Within SevenNet-0 (machine-learned potential), a (100)-oriented surface of Zr3GeO in Cmcm, #63 (7.0 Å thick) is found to have a surface energy γ of 1.44 J/m².
A (010)-oriented surface of Rb2HOCl in P21/m, #11 (6.6 Å thick) was studied in PBEsol, where its surface energy γ equals 0.25 J/m².
A (001)-oriented surface of BaCuSnSb in Cmcm, #63 (12.0 Å thick) was studied in r2SCAN, where its surface energy γ equals 0.52 J/m².
A (001)-oriented surface of α-CsReO4 (14.7 Å thick) was studied in SevenNet-0 (machine-learned potential), where its surface energy γ equals 0.14 J/m².
A (100)-oriented surface of TaPd2 in Immm, #71 (5.7 Å thick) was studied in rev-vdW-DF2 (remark: doubtful: it includes the strain energy of another functional's geometry), where its surface energy γ equals 2.59 J/m².
A (11-20)-oriented surface of RbK3Na2As2 in P3m1, #156 (13.3 Å thick) was studied in LDA (remark: doubtful: it includes the strain energy of another functional's geometry), where its surface energy γ equals 0.38 J/m².
Within EAM (force field), the (0001) surface of Pt7Ag2 in P-31m (20.7 Å film) is found to have a surface energy γ of 2.57 J/m².
Within HSE06, a (001)-oriented surface of Zn2NI in Pnma, #62 (11.8 Å thick) is found to have a surface energy γ of 0.72 J/m².
The (100) surface of MgZnO2 in Pmmn (7.5 Å film) was studied in SevenNet-0 (machine-learned potential), where its surface energy γ equals 1.78 J/m².
Within optB88-vdW, the (010) surface of Sn3Si6C in Imm2 (5.9 Å film) (remark: doubtful: it includes the strain energy of another functional's geometry) is found to have a surface energy γ of 1.10 J/m².
Within PET-MAD-S 1.6 (machine-learned potential), a (100)-oriented surface of AuCu2Zn in I4/mmm, #139 (3.8 Å thick) is found to have a surface energy γ of 1.35 J/m².
Within r2SCAN-L, the (100) surface of Ta5Pd in Cmmm (9.2 Å film) (remark: doubtful: it includes the strain energy of another functional's geometry) is found to have a surface energy γ of 2.29 J/m².
Within r2SCAN, the (100) surface of PtZn3 in I4/mmm (9.5 Å film) is found to have a surface energy γ of 1.34 J/m².
A (100)-oriented surface of ordered Hg0.75Zn0.25Se in I-42m, #121 (15.0 Å thick) was studied in PET-MAD-S 1.6 (machine-learned potential), where its surface energy γ equals 0.41 J/m².
The (10-10) surface of WRu5 in P-62m (12.2 Å film) was studied in MACE-MPA-0 (machine-learned potential), where its surface energy γ equals 3.07 J/m².
Within PBEsol, a (101)-oriented surface of TiTa4Nb5 in P4/mmm, #123 (9.6 Å thick) is found to have a surface energy γ of 2.61 J/m².